Simulation summary

Calculations on the 90° H-T (head-to-tail) DW with wall plane (101) in ZrO2 (Pca2_1, No. 29) (a twin that exchanges a and c, by the operation (c,-b,a)) with DFT-PBEsol (remark: not checked against measurements) yield a wall energy of 538.6 mJ/m², a barrier for the whole wall to move one step (with oxygen staying in its cation tetrahedron) of 42.1 mJ/m² and a change in polarization across the wall (with oxygen staying in its cation tetrahedron) of 75.6 μC/cm².
With r2SCAN+rVV10, we obtain for Al0.67Sc0.33N (wurtzite), O content 6.25% of anion sites, compensating cation vacancies 2.08% of cation sites (fully relaxed, single Al31Sc16N45O3 SQS) an effective coordination number of O of 2.9 and a mean bond length of O of 1.899 Å.
Calculations on the etch step (*O)3Si(OH) + HF(g) → (*O)2SiF(OH) + *OH (HF breaking the Si-O back bond) on amorphous SiO2 with 4.1 OH per nm² (at a site where one Si atom starts bonded to O at 1.59, O at 1.61, O at 1.64, O at 1.65 Å, 1.45 nm² cell) with r2SCAN+rVV10 (remark: one patch of a glass that a learned potential made; one site of one small amorphous model; the surface is metastable, as it has a lower form) yield a zero-point correction to the activation barrier (from the adsorbed state) of -0.08 eV, a zero-point correction to the transition-state energy (relative to the separated reactants) of 0.00 eV, a zero-point correction to the adsorption energy before reaction of 0.08 eV and a zero-point correction to the reaction energy (from the separated reactants to the product) of 0.10 eV.
Calculations on the gas-phase reaction HfCp2Cl2 + H2O → HfCp2Cl(OH) + HCl with CCSD(T)//PBE0-D3(BJ) (remark: not checked against measurements) yield a reaction enthalpy at 298 K of 43.5 kJ/mol.
Calculations on Al on N's site in wurtzite AlN (P63mc) (charge -1, spin 1/2, about Cs symmetry, nucleus: Al with 3 N at 1.89 to 1.90 Å and 1 Al at 2.25 Å, 2.25 Å from the atom with the most spin) with DFT-HSE06 (remark: the isotropic part lacks core polarization) yield an isotropic ²⁷Al hyperfine coupling a of -25.8 MHz and an axial ²⁷Al hyperfine coupling b (A∥ = a + 2b) of -1.04 MHz.
Calculations on tetragonal AuSi3Sr (I4mm) (r2SCAN-relaxed structure) with r2SCAN+SOC yield a ballistic conductance per area (across the (001) plane) of 0.171 ×10¹⁵ S/m², a ballistic conductance per area (across the (100) plane) of 0.449 ×10¹⁵ S/m², a ballistic conductance per area (across the (110) plane) of 0.461 ×10¹⁵ S/m², a ballistic conductance per area (across the (101) plane) of 0.422 ×10¹⁵ S/m² and a ballistic conductance per area (across the (111) plane) of 0.445 ×10¹⁵ S/m².
Calculations on the reaction GeH2(g) → GeH2* (addition to dangling bonds; the Ge atom bridges the two sites) at two bonded surface atoms (bare Ge and bare Ge) on otherwise H-covered Ge(110) (1.36 nm² cell) with r2SCAN+rVV10 yield a zero-point correction to the reaction energy (from the separated reactants to the product) of 0.14 eV.
Calculations on scission of surface-bound CHCCCHCHC into surface-bound CHCHCCCH and a carbon adatom on the Ni/Si termination of NiSi(111) with rev-vdW-DF2 (remark: not checked against measurements; the surface itself rearranges) yield a reaction energy (each species adsorbed separately) of 0.08 eV.
With HSE06 on r2SCAN geometries, we obtain for an O atom (bonded to 1 In, 2 Ga and 1 Zn; to 1 In, 1 Ga and 1 Zn without the defect; 3.26 Å from the defect) at interstitial H (charge -1; as a hydroxyl; nearest metals Ga at 2.4 Å, In at 2.7 Å, Ga at 2.7 Å, In at 2.9 Å and Ga at 3.2 Å) in a-InGaZnO4 model prepared by cooling at 3 K/ps (remark: such values missed their lab check; a learned potential made the glass; it may ionize in a larger cell; metals trap two of the electrons, and in HSE06 such forms are almost never as stable as charge +1) a quadrupole coupling C_Q of ¹⁷O of -3.87 MHz.
Calculations on gaseous SnCl3(OPh) (name: trichloro(phenoxo)tin) with ωB97X-D3(BJ) yield a Hirshfeld charge on the Sn atom of 0.63 e, a Hirshfeld charge on each Cl atom of -0.15 e and a Hirshfeld charge on the phenoxo ligand of -0.20 e.
Calculations on B replacing Si neighboring a missing Si atom in 4H-silicon carbide (lowest-energy state along the hop path) with DFT-r2SCAN (remark: a rival form or path lies close; not checked against measurements) yield a relaxation volume (charge 0) of -13.5 Å³.
With rev-vdW-DF2//PBE0-D3(BJ), we obtain for the gas-phase reaction CH3CCC(CH3)O → CH3CCCO + CH3 a reaction enthalpy at 298 K of 321.0 kJ/mol.
With DFT-HSE06, we obtain for a normal As–As bond in the vicinity of the In0.5Ga0.5As(001)/Al2O3 interface (In0.5Ga0.5As with As termination) (1.2 Å into the In0.5Ga0.5As from interface 1, the upper As-terminated (001) face of In0.5Ga0.5As against Al2O3, total charge 0, reaction: among the atoms of As-As + H2, a step that breaks As-As and H-H and forms As-H and As-H) (remark: one path at one site in one model; not checked against measurements) a reaction energy (final less initial state) of 0.32 eV.
Calculations on the gas-phase reaction BCl2(NHiPr) → BCl2 + NHiPr with a collision-limit estimate on PBE0-D3(BJ) (remark: not checked against measurements) yield a log10 of an upper bound on the high-pressure rate constant in s⁻¹ (200 °C) of -39.0, a log10 of an upper bound on the high-pressure rate constant in s⁻¹ (300 °C) of -28.6 and a log10 of an upper bound on the high-pressure rate constant in s⁻¹ (400 °C) of -21.4.
With PBEsol on rescaled r2SCAN geometries, we obtain for a suspended (100)-oriented film, 0.76 nm in thickness, of cubic rhodium (Fm-3m) (4 atomic planes, ordered array of 6.9 F adatoms per nm² on the upper surface) (remark: this method missed its lab check on elements' work functions) a work function (mean of the top and bottom faces) of 5.81 eV.
With detailed balance with unit sticking on optB88-vdW//rev-vdW-DF2, we obtain for AlCpCl2 adsorbed on Al-terminated RuAl(100) (remark: the same calculation in rev-vdW-DF2 missed its lab check on binding energies) a log10 of the desorption rate constant in s⁻¹ (200 °C) of -9.0, a log10 of the desorption rate constant in s⁻¹ (300 °C) of -4.4 and a log10 of the desorption rate constant in s⁻¹ (400 °C) of -1.2.